{"compound": "one Ti atom on free-standing pristine monolayer 1H-TaS2", "system": "at the transition state for passing through", "method": "rev-vdW-DF2", "deformation energy of the sheet [eV]": 5.33}
{"compound": "Al adatom on a free-standing 1H-MoSe2 monolayer containing a single top-layer Se vacancy", "system": "activated state for permeation through the membrane", "method": "r2SCAN+rVV10", "deformation energy of the sheet [eV]": 5.11}
{"compound": "isolated Cu atom on substrate-free 1T-SnS2 single layer with a cross-layer S vacancy pair on nearest-neighbour top and bottom sites", "system": "activated state for permeation through the membrane", "method": "r2SCAN+rVV10", "deformation energy of the sheet [eV]": 1.05}
{"compound": "isolated Ru atom on a suspended pristine 1H-NbS2 monolayer", "system": "activated state for permeation through the membrane", "method": "rev-vdW-DF2", "deformation energy of the sheet [eV]": 4.81}
{"compound": "Ag adatom on a free-standing 1H-WS2 monolayer containing a single top-layer S vacancy", "system": "activated state for permeation through the membrane", "method": "r2SCAN+rVV10", "deformation energy of the sheet [eV]": 7.31}
{"compound": "Ga (single atom) / free-standing pristine 1L GaS", "system": "activated state for permeation through the membrane", "method": "r2SCAN+rVV10", "deformation energy of the sheet [eV]": 2.94}
{"compound": "one Re atom on a free-standing pristine HfS2 monolayer with the octahedral 1T structure", "system": "activated state for permeation through the membrane", "method": "r2SCAN+rVV10", "deformation energy of the sheet [eV]": 4.96}
{"compound": "free-standing defect-free h-BN monolayer with one Mn adatom, at 4% biaxial tensile strain", "system": "activated state for permeation through the membrane", "method": "r2SCAN+rVV10", "deformation energy of the sheet [eV]": 9.04}
{"compound": "isolated Ru atom on a suspended pristine 1H-WS2 monolayer", "system": "activated state for permeation through the membrane", "method": "r2SCAN+rVV10", "deformation energy of the sheet [eV]": 7.86}
{"compound": "Cs adatom on a free-standing 1T-PtS2 monolayer containing a single top-layer S vacancy", "system": "activated state for permeation through the membrane", "method": "r2SCAN+rVV10", "deformation energy of the sheet [eV]": 6.40}
{"compound": "one He atom on free-standing graphene with a ten-atom hole (two fused rings) whose 8 rim atoms each carry one H", "system": "at the maximum of the minimum-energy path through the sheet", "method": "r2SCAN+rVV10", "deformation energy of the sheet [eV]": 0.00, "net spin moment [μB]": 0.00}
{"compound": "one Ta atom on free-standing monolayer 1T-PtSe2 with two Se vacancies, one in each face and as close as they can be", "system": "at the transition state for passing through", "method": "r2SCAN+rVV10", "deformation energy of the sheet [eV]": 3.28}
{"compound": "isolated Mo atom on a suspended pristine 1H-WSe2 monolayer", "system": "activated state for permeation through the membrane", "method": "r2SCAN+rVV10", "deformation energy of the sheet [eV]": 7.03}
{"compound": "isolated W atom on a suspended pristine 1H-WSe2 monolayer", "system": "activated state for permeation through the membrane", "method": "r2SCAN+rVV10", "deformation energy of the sheet [eV]": 2.94}
{"compound": "one Sr atom on a free-standing trigonal-prismatic (1H) MoS2 monolayer lacking one S atom in the upper face and the S atom directly beneath it", "system": "activated state for permeation through the membrane", "method": "r2SCAN+rVV10", "deformation energy of the sheet [eV]": 5.40}
{"compound": "one K atom on free-standing monolayer 1H-MoSe2 with two Se vacancies, one in each face and as close as they can be", "system": "at the transition state for passing through", "method": "r2SCAN+rVV10", "remark": "the highest hop lies on one face, not in the crossing", "deformation energy of the sheet [eV]": 4.87}
{"compound": "one aluminum atom on an unsupported InSe monolayer with one selenium vacancy on the upper side", "system": "activated state for permeation through the membrane", "method": "r2SCAN+rVV10", "deformation energy of the sheet [eV]": 3.24}
{"compound": "single K atom on a suspended 1T-PtSe2 monolayer containing a single Pt vacancy", "system": "activated state for permeation through the membrane", "method": "r2SCAN+rVV10", "remark": "the highest hop lies on one face, not in the crossing", "deformation energy of the sheet [eV]": 1.73}
{"compound": "one Ru atom on free-standing pristine monolayer 1H-MoS2", "system": "at the transition state for passing through", "method": "r2SCAN+rVV10", "deformation energy of the sheet [eV]": 7.22}
{"compound": "Co adatom on porous free-standing graphene lacking one six-atom ring, the 6 dangling-bond edge atoms each capped by one H", "system": "activated state for permeation through the membrane", "method": "r2SCAN+rVV10", "deformation energy of the sheet [eV]": 1.19}
{"compound": "individual Ta atom on a free-standing 1H-MoSe2 monolayer in which O occupies one Se site of the upper Se plane", "system": "activated state for permeation through the membrane", "method": "r2SCAN+rVV10", "deformation energy of the sheet [eV]": 8.11}
{"compound": "Cs single atom on suspended monolayer h-BN containing a four-atom vacancy cluster (B + 3 nearest neighbours)", "system": "activated state for permeation through the membrane", "method": "r2SCAN+rVV10", "deformation energy of the sheet [eV]": 1.70}
{"compound": "one Rh atom on a free-standing pristine SnS2 monolayer with the octahedral 1T structure", "system": "activated state for permeation through the membrane", "method": "r2SCAN+rVV10", "deformation energy of the sheet [eV]": 4.60}
{"compound": "single Ni atom on a suspended 1T-PtSe2 monolayer containing a single Pt vacancy", "system": "activated state for permeation through the membrane", "method": "r2SCAN+rVV10", "deformation energy of the sheet [eV]": 1.84}